{"compound": "gas-phase oxidative addition Ru(C2H5)Cp(CO) + CH3OH → RuH(C2H5)(CH3O)Cp(CO)", "method": "transition-state theory with Eckart tunneling on PW6B95-D3(BJ)//ωB97X-D3(BJ)", "remark": "the same calculation in ωB97M-V missed its lab check on rates; may be far slower at low pressure", "log10 of the high-pressure-limit rate constant (cm³ molecule⁻¹ s⁻¹) at 100 °C": -28.5, "log10 of the high-pressure-limit rate constant (cm³ molecule⁻¹ s⁻¹) at 200 °C": -25.6, "log10 of the high-pressure-limit rate constant (cm³ molecule⁻¹ s⁻¹) at 300 °C": -23.7, "log10 of the high-pressure-limit rate constant (cm³ molecule⁻¹ s⁻¹) at 400 °C": -22.3}
{"compound": "the gas-phase addition MoO2Cl2 + HCHO → Mo(HCOO)(OH)Cl2", "method": "transition-state theory with Eckart tunneling on CCSD(T)//ωB97X-D3(BJ)", "remark": "not checked against measurements; needs a change of spin, so may be far slower; may be far slower at low pressure; its basis overbinds saddles with such heavy atoms, so the barrier is probably too low", "log10 of the singlet-channel high-pressure limiting rate coefficient in cm³ molecule⁻¹ s⁻¹ at 100 °C": -42.3, "log10 of the singlet-channel high-pressure limiting rate coefficient in cm³ molecule⁻¹ s⁻¹ at 200 °C": -37.0, "log10 of the singlet-channel high-pressure limiting rate coefficient in cm³ molecule⁻¹ s⁻¹ at 300 °C": -33.4, "log10 of the singlet-channel high-pressure limiting rate coefficient in cm³ molecule⁻¹ s⁻¹ at 400 °C": -30.7}
{"compound": "homogeneous gas-phase protolytic reaction between Al(CH3)2Cl and HCOOH producing Al(HCOO)(CH3)2 and HCl", "method": "transition-state theory with Eckart tunneling on PW6B95-D3(BJ)//ωB97X-D3(BJ)", "remark": "the same calculation in ωB97M-V missed its lab check on rates; overstated, as the saddle lies below the reactants", "log10 of the high-pressure-limit rate constant (cm³ molecule⁻¹ s⁻¹) at 100 °C": -12.3, "log10 of the high-pressure-limit rate constant (cm³ molecule⁻¹ s⁻¹) at 200 °C": -12.7, "log10 of the high-pressure-limit rate constant (cm³ molecule⁻¹ s⁻¹) at 300 °C": -12.8, "log10 of the high-pressure-limit rate constant (cm³ molecule⁻¹ s⁻¹) at 400 °C": -12.9}
{"compound": "abstraction RhCl(PF3)2(g) + CH3(g) → Rh(PF3)2(g) + CH3Cl(g)", "method": "transition-state theory with Eckart tunneling on PW6B95-D3(BJ)//ωB97X-D3(BJ)", "remark": "not checked against measurements", "log10 of the high-pressure-limit rate constant (cm³ molecule⁻¹ s⁻¹) at 100 °C": -15.2, "log10 of the high-pressure-limit rate constant (cm³ molecule⁻¹ s⁻¹) at 200 °C": -14.8, "log10 of the high-pressure-limit rate constant (cm³ molecule⁻¹ s⁻¹) at 300 °C": -14.5, "log10 of the high-pressure-limit rate constant (cm³ molecule⁻¹ s⁻¹) at 400 °C": -14.2}
{"compound": "gas-phase reaction Al(CH3)3 + Si(OCH3)(OSiH3)3 → Al(CH3O)(CH3)2 + Si(CH3)(OSiH3)3", "system": "second reactant: a molecular model of a methoxy group; surface modeled: silica", "method": "transition-state theory with Eckart tunneling on ωB97M-V//ωB97X-D3(BJ)", "remark": "not checked against measurements", "log10 of the high-pressure-limit rate constant (cm³ molecule⁻¹ s⁻¹) at 100 °C": -20.7, "log10 of the high-pressure-limit rate constant (cm³ molecule⁻¹ s⁻¹) at 200 °C": -19.9, "log10 of the high-pressure-limit rate constant (cm³ molecule⁻¹ s⁻¹) at 300 °C": -19.3, "log10 of the high-pressure-limit rate constant (cm³ molecule⁻¹ s⁻¹) at 400 °C": -18.9}
{"compound": "gas-phase protolysis Rh(Me-amd)(CO)2 + CH3OH → Rh(CH3O)(CO)2 + HMe-amd", "system": "HMe-amd: N,N'-dimethylacetamidine, Me-amd: N,N'-dimethylacetamidinate", "method": "transition-state theory with Eckart tunneling on r2SCAN-D4//ωB97X-D3(BJ)", "remark": "the same calculation in ωB97M-V missed its lab check on rates; in ωB97M-V at 300 °C it's limited by the products' separation, so only an upper bound", "log10 of the high-pressure-limit rate constant (cm³ molecule⁻¹ s⁻¹) at 100 °C": -23.9, "log10 of the high-pressure-limit rate constant (cm³ molecule⁻¹ s⁻¹) at 200 °C": -20.3, "log10 of the high-pressure-limit rate constant (cm³ molecule⁻¹ s⁻¹) at 300 °C": -18.0, "log10 of the high-pressure-limit rate constant (cm³ molecule⁻¹ s⁻¹) at 400 °C": -16.6}
{"compound": "gas-phase reaction between SiHCl3 and SiH2 yielding the insertion product SiH2ClSiHCl2", "method": "transition-state theory with Eckart tunneling on ωB97M-V//ωB97X-D3(BJ)", "remark": "this method missed its lab check on rates; overstated, as the saddle lies below the reactants; may be far slower at low pressure", "log10 of the high-pressure-limit rate constant (cm³ molecule⁻¹ s⁻¹) at 100 °C": -11.7, "log10 of the high-pressure-limit rate constant (cm³ molecule⁻¹ s⁻¹) at 200 °C": -12.1, "log10 of the high-pressure-limit rate constant (cm³ molecule⁻¹ s⁻¹) at 300 °C": -12.3, "log10 of the high-pressure-limit rate constant (cm³ molecule⁻¹ s⁻¹) at 400 °C": -12.4}
{"compound": "abstraction AlH(CH3)2(g) + NH2(g) → Al(CH3)2(g) + NH3(g)", "method": "transition-state theory with Eckart tunneling on PBE0-D3(BJ)//ωB97X-D3(BJ)", "remark": "in ωB97M-V at 300 °C it's limited by collisions, so only an upper bound; overstated, as the saddle lies below the reactants", "log10 of the high-pressure-limit rate constant (cm³ molecule⁻¹ s⁻¹) at 100 °C": -9.2, "log10 of the high-pressure-limit rate constant (cm³ molecule⁻¹ s⁻¹) at 200 °C": -9.2, "log10 of the high-pressure-limit rate constant (cm³ molecule⁻¹ s⁻¹) at 300 °C": -9.1, "log10 of the high-pressure-limit rate constant (cm³ molecule⁻¹ s⁻¹) at 400 °C": -9.1}